Calculated properties

Calculations on orthorhombic NaLiO$_8$Cl$_2$ (space group Amm2, #38) with DFT (PBE) (remark: doubtful: the cell and its end members may not have kept one structure) yield a mixing enthalpy with respect to Cmcm NaO$_4$Cl and Cmcm LiO$_4$Cl of 14.43 meV per atom.